Simulation summary

Task: estimate the r2SCAN result for a Zn atom (bonded to 3 O at 1.81 to 2.02 Å) in amorphous In-Ga-Zn oxide (In:Ga:Zn = 2:1:3) (defect-free, quenched sample 5) (remark: such values missed their lab check; a learned potential made the glass).
Answer: quadrupole coupling C_Q of ⁶⁷Zn 51.1 MHz and field-gradient asymmetry η 0.81

Q: What does r2SCAN give for an ordered substitutional alloy with Al occupying 1/8 of the In sites in InP (F4̄3m) (neutral In₇AlP₈ supercell, space group F4̄3m, (111)[112̄] shear, all other stress components relaxed)?
A: The volume change (at 21% shear strain) is -1.4 %, the volume change (at 24.5% shear strain) is -2.0 %, the volume change (at 28% shear strain) is -2.7 %, the volume change (at 31.5% shear strain) is -3.4 %, the volume change (at 35% shear strain) is -4.3 % and the volume change (at 38.5% shear strain) is -5.2 %.

Task: estimate the PBEsol ΔSCF on r2SCAN+rVV10 geometries result for an N atom (bonded to 2 H and N, and to Hf of the surface) of intact adsorbed N2H4 on (001)-oriented monoclinic HfO₂ after surface hydroxylation (7.6 × 10¹⁴ OH/cm² in bridging sites) (surface coverage 0.95 nm⁻²) (remark: not checked against measurements).
Answer: core-level N 1s binding-energy shift (relative to N bonded to 2 H and N in gaseous N2H4) 0.24 eV

Q: What does r2SCAN give for an In atom (bonded to 6 O; 2.74 Å from the defect) at an O vacancy holding two H (charge +2; as one H on metal and a hydroxyl; the missing O was bonded to 3 In and 1 Ga; nearest metals In at 2.1 Å, In at 2.2 Å, Ga at 2.4 Å, In at 2.4 Å and Ga at 3.7 Å) in amorphous In-Ga-Zn-O (In:Ga:Zn = 3:2:1) (remark: not checked against measurements; a learned potential made the glass; without the cell's charged background, about 0.2 eV higher per unit of positive charge; with the core hole its sign may differ)?
A: The initial-state In 1s binding-energy shift (relative to its element's mean in the defect-free film) is 0.01 eV and the initial-state In 1s binding-energy shift (relative to the same atom without the defect) is 0.21 eV.

Task: estimate the r2SCAN+rVV10 result for germanium (111), monolayer hydrogen-terminated (one H per top Ge atom), after 7.2 H per nm² are replaced by fluorine (cell area 1.25 nm²) (remark: from a provisional projection).
Answer: mean F-Ge ICOHP (added F bonded to 1 Ge) -7.09 eV and mean F-Ge bond order ICOBI (added F bonded to 1 Ge) 0.70

Task: estimate the r2SCAN result for Cu at the coherent Rh(111)/Ru(0001) interface (0.75 nm² of interface per solute atom, supercell with 1:1 surface cells, rotation angle 0°, in-plane strains in Ru of -0.6% and -0.6%) (remark: this method missed its lab check; an idealized interface, with no sites tried inside the Ru; the host has moments that may be an artifact; the conductor would break within itself first).
Answer: Rice-Wang change in the work of separation per solute atom (negative if embrittling) (solute on the Rh fracture surface) -0.30 eV and change in the work of separation per area (solute on the Rh fracture surface) -0.06 J/m²

Q: What does rev-vdW-DF2 give for Cu(CH3C(CH2)CH3) adsorbed on Al/Cu-terminated θ-CuAl2(101)?
A: The net Bader charge on the adsorbate is -0.58 e, the work function change on adsorption (one adsorbate per 1.41 nm²) is -0.64 eV and the highest harmonic wavenumber of the adsorbate is 3121 cm-1.

Q: What does r2SCAN+rVV10 give for the reaction Y-O-H* + Zr(NMe2)4 → Y-O-Zr(NMe2)3* + HNMe2 (next cycle's ligand exchange; following O-H* + YCp3 → O-Y(C5H5)2* + CpH and then O-Y(C5H5)2* + H2O → O-Y(C5H5)(OH)* + CpH and then O-Y(C5H5)(OH)* + H2O → O-Y(OH)2* + CpH; the grafted Y is bonded to three O and one OH of the surface) on α-cristobalite SiO2(101) with 4.9 single silanols per nm² (1.63 nm² cell) (remark: a surface group had already gained or lost an atom, unlike in the equation; the starting fragment isn't quite the equation's)?
A: The H-N distance at the transition state (a bond that the reaction forms) is 1.37 Å, the Zr-O distance at the transition state (a bond that the reaction forms) is 2.11 Å, the O-H distance at the transition state (a bond that the reaction breaks) is 1.16 Å, the Zr-N distance at the transition state (a bond that the reaction breaks) is 2.24 Å and the lower bound on the transition state's imaginary frequency is 971 cm-1.

Task: estimate the HSE06 on r2SCAN geometries result for Bi-substituted In₂O₃ (Ia-3, 3.12% of In atoms replaced, dopant density 9.5×10²⁰ cm⁻³) (neutral dopants periodically arranged on sites of symmetry -3 with 6-fold oxygen coordination, undoped lattice constants from r2SCAN, SOC omitted) (remark: not checked against measurements; another form is close in energy, and other methods may prefer it).
Answer: band velocity relative to the undoped band's (corrected for the array's band folding, conduction band, at the level that one electron per dopant would reach) 0.96, spectral weight kept by the unfolded band (conduction band, at the level that one electron per dopant would reach) 85 %, share of the band on Bi (conduction band, at the level that one electron per dopant would reach) 2.1 % and share of the band on the replaced atom before doping (conduction band, at the level that one electron per dopant would reach) 1.7 %

Task: estimate the PBE0-D3(BJ)//ωB97X-D3(BJ) result for the gas-phase protolysis Ru(CH2CHCH2)2(cod) + HCOOH → Ru(CH2CHCH2)(HCOO)(cod) + CH3CHCH2 (cod: 1,5-cyclooctadiene) (remark: the same calculation in ωB97M-V missed its lab check on activation energies; part of the path wasn't followed, so the barrier may be higher; a far lower saddle may exist).
Answer: activation enthalpy at 298 K (from separated reactants, singlet path) 38.8 kJ/mol

Q: What does PBEsol on HSE06 geometries give for a Mn-on-B substitution (Mn_B) in BN (F4̄3m) (charge 0, spin 2, about D2d symmetry, nucleus: Mn with 4 N at 1.81 to 1.82 Å, part of the defect and with the most spin) (remark: transition-metal guests' couplings missed their lab check; the ground state is unsure; the orbital term is left out, and may be large)?
A: The isotropic ⁵⁵Mn hyperfine coupling a is -63.4 MHz and the axial ⁵⁵Mn hyperfine coupling b (A∥ = a + 2b) is 7.28 MHz.

Q: What does rev-vdW-DF2 give for BHF* on Rh(100) (remark: this method missed its lab check; some starts fell apart, so it may be short-lived)?
A: The formation energy (against BH3(g), HF(g) and H2(g)) is -2.42 eV.